First-principles data

Task: estimate the DFT-HSE06 result for an H interstitial near where pseudomorphic Al₀.₅Ga₀.₅N meets the (0001) face of GaN (distance 6.3 Å into the Al₀.₅Ga₀.₅N from interface 1, Ga-face GaN(0001) against Al₀.₅Ga₀.₅N, bonding: 1 Ga + 1 N at q = +1, 1 Al + 2 Ga at q = -1) (remark: one site in one model; shallow levels aren't counted; its depth differs with its charge).
Answer: energetically favoured charge state with E_F at the top of the GaN valence band 1 e and stable charge q at the GaN conduction-band edge Fermi level position -1 e

Q: What does DFT-r2SCAN give for a Ga dangling bond (backed by three N) with Ge in place of the Ga near the interface of HfO2 on GaN(0001) (0.7 Å from the HfO₂/Ga-face GaN(0001) interface (interface 1), on the GaN side) (remark: one site in one model; shallow levels aren't counted)?
A: The energetically favoured charge state with E_F at the top of the GaN valence band is 2 e and the stable charge q at the GaN conduction-band edge Fermi level position is 0.00 e.

Q: What does HISS give for a Ga vacancy near the interface of pseudomorphic Al0.25Ga0.75N on GaN(0001) (3.5 Å into the Al0.25Ga0.75N from interface 2, the N face, (000-1), of GaN against Al0.25Ga0.75N, at a site bonded to 4 N) (remark: one site in one model; shallow levels aren't counted; the defect moves or rebonds away from this site; includes a wider rearrangement of the stack; a broken-symmetry spin state)?
A: The energetically favoured charge state with E_F at the top of the GaN valence band is 4 e and the stable charge q at the GaN conduction-band edge Fermi level position is -3 e.

Q: What does DFT-r2SCAN give for C on Ga's site with added H near the interface of Si3N4 on the polar faces of GaN (5.7 Å from the Si₃N₄/Ga-face GaN(0001) interface (interface 1), on the GaN side) (remark: one site in one model; shallow levels aren't counted; the passivant doesn't stay bonded at the defect)?
A: The energetically favoured charge state with E_F at the top of the GaN valence band is 2 e and the stable charge q at the GaN conduction-band edge Fermi level position is 0.00 e.

Task: estimate the DFT-r2SCAN result for a near-interface O interstitial at Al₂SiO₅ on GaN(0001) (4.6 Å deep in amorphous Al₂SiO₅, from the N-face GaN(000-1) interface (no. 2), bonded to 2 Al and 1 O (charge 0) or to 2 Al (charge -2)) (remark: one site in one model; shallow levels aren't counted; includes a wider rearrangement of the stack; the defect moves or rebonds away from this site; its depth differs with its charge).
Answer: energetically favoured charge state with E_F at the top of the GaN valence band 0.00 e and stable charge q at the GaN conduction-band edge Fermi level position -2 e

Q: What does HISS give for nitrogen vacancy near the interface of (1-100)-oriented GaN with SiO₂ (d_int = 0.5 Å in GaN (interface #1), 1NN shell: 3 Ga, 1 Si) (remark: one site in one model; shallow levels aren't counted; the defect moves or rebonds away from this site; includes a wider rearrangement of the stack; the carrier is trapped on other atoms nearby)?
A: The energetically favoured charge state with E_F at the top of the GaN valence band is 3 e and the stable charge q at the GaN conduction-band edge Fermi level position is -1 e.

Q: What does TASK give for F replacing N near the interface between an Al₂O₃ overlayer and GaN(0001) (4.7 Å from the Al₂O₃/Ga-face GaN(0001) interface (interface 1), on the GaN side) (remark: one site in one model; shallow levels aren't counted)?
A: The energetically favoured charge state with E_F at the top of the GaN valence band is 2 e and the stable charge q at the GaN conduction-band edge Fermi level position is 0.00 e.